At the r2SCAN level, F trapped at a vacancy of Si in hexagonal TaSi2 (space group P6_222) (fluorine with 1 Si and 1 Ta in its coordination shell) shows a shortest F-Si distance of 1.81 Å, a shortest F-Ta distance of 2.28 Å and a distance of F from the nearest ideal Si site (a vacated one) of 0.98 Å. At the r2SCAN+rVV10 level, a 5-layer stack of WS2 in AbA BcB CbC BaB AbA stacking (stacking listed bottom to top, anions in uppercase) (remark: not checked against measurements) shows a mean electrostatic potential at layer 5's atoms minus layer 4's (from the bottom) of -7.5 mV and an electron transfer upward from layer 4 to layer 5 of 0.05 ×10¹² cm⁻². According to rev-vdW-DF2, a (111) slab of orthorhombic Ni2Si (space group Pnma) (outer planes as cut: Ni/Ni/Ni/Ni at depths of 0.0/0.2/0.3/0.5 Å, axes: 5.0 × 3.7 × 7.0 Å) (remark: not checked against measurements) has a work function of 4.99 eV. Experiment gives Ni2Si (Pnma) a work function of 4.9 eV. According to binary-encounter-Bethe (BEB) theory on Hartree-Fock orbitals with an ωB97M-V threshold, gaseous IrF(CO)2 (name: dicarbonylfluoroiridium) (remark: not checked against measurements; Hartree-Fock's electronic state may differ from DFT's) has a total electron-impact ionization cross section at 70 eV of 10.4 Å², a total electron-impact ionization cross section at 100 eV of 10.8 Å², a total electron-impact ionization cross section at 200 eV of 9.39 Å², a total electron-impact ionization cross section at 500 eV of 5.95 Å² and a total electron-impact ionization cross section at 1000 eV of 3.73 Å². At the ωB97M-V//ωB97X-D3(BJ) level, gaseous RhF5⁺ (quartet, cation of: rhodium pentafluoride) shows an electronic energy of the doublet relative to the quartet of 0.28 eV. At the r2SCAN+rVV10 level, Zr (single atom) / free-standing pristine 1L 1T-PtSe2 (remark: not checked against measurements; a trap on the path costs more to leave; this method shows no barrier at that structure) shows a barrier to pass through the sheet from where it lands of -0.01 eV. At the rev-vdW-DF2//r2SCAN+rVV10 level, the reaction GaCH3(g) + H* → GaH(CH3)* (insertion in a surface bond) at a surface Si atom on hydrogen-passivated silicon (110) surface (calculated in a cell of 1.25 square nanometers) (remark: not checked against measurements) shows an activation barrier (from the adsorbed state) of 0.55 eV, a transition-state energy (relative to the separated reactants) of 0.23 eV, a reverse barrier of 1.33 eV and an overall barrier (largest rise from any state to a later one) of 0.55 eV. At the HSE06 (partly with r2SCAN force constants) + T-matrix and Boltzmann transport level, Ta on Si's site in 3C-SiC (space group F-43m) (charge +1, no free-carrier scattering) (remark: the same calculation in r2SCAN missed its lab check on dopants that give free carriers; the defect's scattering is probably a little low; rough, as it's largely extrapolated to long waves; from a small supercell, whose images affect the defect strongly) shows a lattice thermal conductivity at 300 K (1e21 defects/cm³) of 47.1 W/(m K). According to r2SCAN+rVV10, a full inhibitor layer of (dimethylamino)trimethylsilane (bound by SiMe3(NMe2) → SiC3H9* + C2H6N*) on W(110), with half a layer of O in threefold hollows (2×1) (1.70 nm² cell, 1.2 molecules per nm²) (remark: sensitive to the site) has a work function of 3.63 eV. At the r2SCAN level, an In atom (bonded to 5 O; 3.50 Å from the defect) (the lower in shift of 2 such) at interstitial H (charge -1; as H on metal; nearest metals Zn at 1.6 Å, Zn at 1.7 Å, In at 3.0 Å, Zn at 3.3 Å and In at 3.4 Å) in indium zinc oxide (amorphous, 2 In per 1 Zn) (remark: not checked against measurements; a learned potential made the glass; usually not the lowest form at this charge; without the cell's charged background, about 0.2 eV higher per unit of positive charge; with the core hole its sign may differ) shows an initial-state In 1s binding-energy shift (relative to its element's mean in the defect-free film) of -0.47 eV and an initial-state In 1s binding-energy shift (relative to the same atom without the defect) of 0.05 eV. According to PBEsol, wurtzite GaN with Sc on 25% of the cation sites (stress-free, one quasi-random Ga36Sc12N48 cell, uniform polarization reversal through the layered hexagonal structure) has a spontaneous polarization (half the charge switched along c) of 121.5 μC/cm². At the HSE06 level, tetragonal CaPd2Ge2 (space group I4/mmm) (relaxed using the r2SCAN functional) shows a mean Fermi velocity of 7.99 ×10⁵ m/s. At the rev-vdW-DF2 level, an ordered monolayer of the alkyne C6H10 (R-C≡CH → RCC* + ½ H2, R = butyl) on bare Co(0001) (3.81 molecules per nm², 1 per cell) (remark: not checked against measurements) shows a reaction energy per molecule (from the uncoated surface and the gas, negative if favourable) of -2.32 eV, a reaction energy per area (from the uncoated surface and the gas, negative if favourable) of -8.8 eV/nm² and a work function of the uncoated surface of 5.23 eV. According to HSE06-D3(BJ)//r2SCAN+rVV10 with a ωB97M-V cluster correction, the etch step (*O)3SiCl + HF(g) → (*O)3SiF + HCl(g) (HF replacing Cl) on α-cristobalite SiO2(101) slab terminated by 4.9 single Si–OH groups per nm² of surface (computational cell spanning 1.63 nm² in the surface plane) (remark: not checked against measurements) has an adsorption energy before reaction (negative if bound) of -0.68 eV, a reaction energy (from the separated reactants to the separated products) of -0.49 eV, a reaction energy (from the separated reactants to the adsorbed products, before desorption) of -0.81 eV and a desorption energy of the gaseous product of 0.32 eV. At the rev-vdW-DF2 level, MeSO3H adsorbed on bare Ru(0001) (coverage 0.99 per nm², intact) (remark: at best metastable, as a reacted form is lower in r2SCAN+rVV10) shows a shortest bond from adsorbate O to surface Ru of 2.31 Å. According to transition-state theory on r2SCAN+rVV10, the reaction Mo(CO)6 → Mo(CO)5* + CO* on bare Cu(111) slab (surface cell area 0.88 nm², p = 10 Pa) (remark: this method missed its lab check on sticking probabilities; no saddle was found; the product can fall back, so it assumes a further step that takes 1 s) has a log10 of the net rate per site in s⁻¹, ignoring competing reactions (150 °C) of 4.2, a log10 of the net rate per site in s⁻¹, ignoring competing reactions (250 °C) of 3.3, a log10 of the net rate per site in s⁻¹, ignoring competing reactions (350 °C) of 0.8 and a log10 of the net rate per site in s⁻¹, ignoring competing reactions (450 °C) of -1.1. According to PBEsol on r2SCAN+rVV10 geometries, Ruddlesden-Popper Ba2ZrO4 ((001) film at -2% biaxial strain, space group I4/mmm, the ideal Ruddlesden-Popper cell's axes a ≤ b) (remark: not checked against measurements) has a mean Born effective charge of Ba along a of 2.59 e, a mean Born effective charge of Ba along b of 2.59 e, a mean Born effective charge of Ba along c of 2.95 e, a mean Born effective charge of Zr along a of 6.08 e, a mean Born effective charge of Zr along b of 6.08 e and a mean Born effective charge of Zr along c of 4.97 e. According to r2SCAN, a Ga atom (with a share of the trapped electrons; neighbours O at 1.89, 1.94 and 1.97 Å; nearest metal Zn at 2.36 Å; 2.51 Å from the defect) at interstitial H (charge -1; as a hydroxyl; nearest metals Ga at 2.3 Å, Ga at 2.5 Å, Ga at 2.6 Å, Zn at 3.1 Å and Zn at 3.1 Å) in gallium zinc oxide (amorphous, 1 Ga per 2 Zn) (remark: a learned potential made the glass; metals trap two of the electrons, and in HSE06 such forms are almost never as stable as charge +1) has a gain of s electrons in the atom's sphere (relative to the same atom without the defect) of 0.12. According to r2SCAN on HSE06 geometries, the (V_{C}–H_{i}) defect complex in cubic C (space group Fd-3m) (charge 0, spin 3/2, about C3v symmetry, nucleus: H with 1 C at 1.12 Å, part of the defect, 1.95 Å from the atom with the most spin) (remark: a state with opposed spins is lower; not HSE06's ground state) has an isotropic ¹H hyperfine coupling a of 1.54 MHz, an axial ¹H hyperfine coupling b (A∥ = a + 2b) of 7.12 MHz and a net spin on the atom (in its Voronoi cell) of 0.177 electrons. At the HSE06 level, substitutional Ni on the Mo site in freestanding 2H-MoS2 monolayer shows a most stable charge with Fermi level in mid gap of 0.00 e, a highest stable charge of 1 e and a lowest stable charge of -1 e. At the r2SCAN+rVV10 level, one H2O molecule in amorphous SiO2 with one OH group to six Si (modelled as Si36O75H6) (at one cell's lowest site, centred 2.45 Å from the nearest atom of the undisturbed glass, closest contact O to H 1.73 Å) (remark: not checked against measurements; the glass is a bond-switching model) shows a solution energy (from the free gas, negative if bound) of -0.75 eV and a zero-point correction to the solution energy of 0.09 eV. At the CCSD(T)//ωB97X-D3(BJ) level, gaseous HfF2 (name: hafnium difluoride) (remark: not checked against measurements; spin-contaminated) shows an anion vertical detachment energy of 1.12 eV. According to scalar-relativistic Hartree-Fock, an isolated Zn⁰–Y⁰ atom pair (lowest state identified, atoms colliding head-on, vs. initial relative kinetic energy) (remark: not checked against measurements) has a distance of closest approach (at 1 eV) of 2.503 Å, a distance of closest approach (at 3 eV) of 2.107 Å, a distance of closest approach (at 10 eV) of 1.712 Å, a distance of closest approach (at 30 eV) of 1.379 Å, a distance of closest approach (at 100 eV) of 1.063 Å and a distance of closest approach (at 300 eV) of 0.819 Å. According to r2SCAN + SOC, hexagonal BaCuBi (space group P6_3/mmc) (relaxed using the r2SCAN functional) (remark: without dispersion, so weakly bound layers or chains may lie too far apart; its Fermi surface is small, so slight doping could change this greatly; it has a gap, or nearly one, in some functional, so may be no metal) has a mean Fermi velocity of 3.60 ×10⁵ m/s.